transition state in the aqueous cleavage of the In-O bond of [In(OH)3-OSi(OH)3]⁻ (a cluster model of a silicate of In) by OH⁻, 3 further explicit waters, etchant at 1 mol/L, hydrolysis; at this point: In-O breaks; B3LYP-D4/C-PCM (remark: continuum solvation is poor at so high a charge); interatomic distance r(In-O) for the bond to the departing group: 3.080 Å; imaginary frequency (absolute value): 78 cm⁻¹
single interstitial Rh atom in a-Si<sub>3</sub>N<sub>4</sub>, charge +1, mean over cells; DFT (r2SCAN) (remark: a learned potential made the glass); Bader charge of Rh at the highest-energy point of the migration path: 0.12 e; M<sub>tot</sub> at the migration TS: 0 μ_B; nearest-neighbor distance of Rh at the transition state of migration: 1.99 Å; strain energy of the amorphous host at the migration saddle point: 3.41 eV
C in Fd-3m, recoiling C atom, bonded to 4 C, 184-atom cell at 0 K, kicked about 3° off [110], 37° from pointing at a bonded neighbour, on a line that passes 0.1 Å from the C atom 2.5 Å ahead; r2SCAN molecular dynamics (remark: not checked against measurements; run without spin, though a magnetic state lies lower); stored energy E<sub>stored</sub> of the relaxed displacement damage from a primary knock-on atom of 61.6 eV: 25.61 eV
gas-phase dissociative electron attachment e⁻ + SiCl3(OMe) → SiCl3 + OCH3⁻; ωB97M-V//ωB97X-D3(BJ) (remark: not checked against measurements); 0 K thermochemical threshold energy: 3.57 eV
rutile TiO2 in P42/mnm, F on O's site, charge 0, spin 1/2, about Cs symmetry, nucleus: O with 3 Ti at 1.88 to 1.98 Å, 1.98 Å from the atom with the most spin; r2SCAN on HSE06 geometries; Voronoi spin population of the atom: 0.015 electrons
wurtzite AlN with Hf on 12.5% of the cation sites and compensating vacancies on 4.17% of the cation sites, stress-free, one quasi-random Al40Hf6N48 cell; DFT (r2SCAN) (remark: the same calculation in r2SCAN+rVV10 missed its lab check); square of the thickness-mode electromechanical coupling factor k<sub>t</sub>: 15.0 %
NbSi2 in P6222, randomly placed Nb atoms on Si sites, 12.2 per 100 lattice sites, or 18% of the Si sites, atoms at rest, averaged over directions; LDA + Kubo-Greenwood on PBEsol geometries (remark: not checked against measurements); ρ<sub>res</sub>: 192 μΩ cm; ratio of residual resistivity ρ<sub>0</sub> to defect content: 16 μΩ cm per % of sites
gas-phase dissociation CF3CH=CHF⁻ → CHFCHCF2⁻ + F, parent molecule: (E)-1,3,3,3-tetrafluoropropene; ωB97M-V//ωB97X-D3(BJ) (remark: not checked against measurements; the ion is at best metastable); ΔE of dissociation at 0 K: 3.75 eV
a shorted capacitor of wurtzite Al0.67Sc0.33N (0001) between Hf-ended HfN(111) electrodes, 8 cation planes thick, ordered alloy with zigzag chains of the rarer cation, rock-salt HfN strained to fit the film, abrupt single-domain model; HSE06 band edges on the r2SCAN+rVV10 line-up (remark: this method missed its lab check; a band edge is near the Fermi level in r2SCAN+rVV10, so carriers may spill into the film); electron Schottky barrier height with polarization pointing away from the interface: 1.03 eV; electron Schottky barrier height with polarization pointing toward the interface: 0.57 eV; p-type SBH (polarization away from the interface): 3.06 eV; hole Schottky barrier height with polarization pointing toward the interface: 3.52 eV
CH<sub>3</sub>C(N)NCCH<sub>2</sub>_ads on copper (111); rev-vdW-DF2; net QTAIM charge on the adsorbate: -0.96 e; work function change upon adsorption at one adsorbate per 0.9 nm²: -0.33 eV; wavenumber of the stiffest harmonic adsorbate mode: 3055 cm⁻¹
gas-phase formation of the bare Ir⁺ ion via e⁻ + Ir(SiH<sub>3</sub>) → Ir⁺ + SiH<sub>3</sub> + 2e⁻; PBE0-D3(BJ)//ωB97X-D3(BJ) (remark: not checked against measurements; a ground state's spin is unsure); 0 K thermochemical threshold energy: 11.88 eV
the head-to-tail 90° domain wall on (011) in polar orthorhombic (Pca21) Hf0.75Zr0.25O2, a twin that exchanges b and c, by the operation (-a,c,b), cations ordered with one Zr in each 12-atom cell; r2SCAN+rVV10; avg. Zr bond length, mid-domain: 2.158 Å; avg. Hf bond length, mid-domain: 2.143 Å; average bond length of Hf at the domain wall: 2.164 Å; average bond length of Zr at the domain wall: 2.156 Å; mean bond length l<sub>av</sub> of Zr at the top of the barrier to domain-wall motion: 2.204 Å; mean bond length l<sub>av</sub> of Hf at the top of the barrier to domain-wall motion: 2.165 Å